Crystal	Symmetry	Case	Theory	Remark	Conduction-band effective mass [m₀]	lab value
K2NaCl3	I4/mmm	(001) plane strained biaxially by -3%, remaining dimensions unchanged	WC	-	0.44	-
AlPO4	I-4	+2.4% uniaxial strain along [110], other dimensions held	PBEsol	-	0.57	-
ScAlN2	P4/mmm	-	PBEsol	-	0.20	-
In3AlP2As2	Cm	+1.5% equibiaxial strain in (100)	PBEsol	-	0.04	-
Sr3Zr2HfO9	P-3m1	-	PW91	-	0.50	-
CuPt-ordered InGaP2	-	-0.75% equibiaxial strain in (0001)	mBJ	-	0.15	InGaP2 (partially ordered, R3m): electron mass = 0.08 m_e (film, from linear shift of interface free-electron to acceptor line in GaAs/InGaP2 heterostructure, magneto-photoluminescence)
GaAl2AsSb2	Pm	under +2.25% shear between [010] and [100]	PW91	-	0.04	-
PbSrTi2O6	P4/mmm	at 10 GPa	revTPSS	doubtful	0.59	-
LuScSi2O7	C2	under +3.6% shear between [010] and [001]	WC	-	2.07	-
BiSbSe3	C2/m	-	r2SCAN+D3(BJ)	doubtful: the gap is so narrow that the bands may be inverted	0.13	-
Bi5SbSeTe8	-	freestanding sheet, strained -1% along both in-plane axes	PBEsol	-	0.10	-
SrBaHf2O6	Cmmm	lattice parameters set to SrBaTi2O6 values	vdW-DF-cx	-	0.41	-
MgZnSi2O6	Cm	lattice parameters set to MgZnGe2O6 values	PBEsol	-	0.36	-
Al2SnO5	Cmcm	+1.6% equibiaxial strain in (001)	PBEsol	-	0.37	-
NaTlO	P63mc	-0.5% equibiaxial strain in (0001)	PBEsol	-	0.26	-
Cs2PNO6	Pm	-	WC	-	1.11	-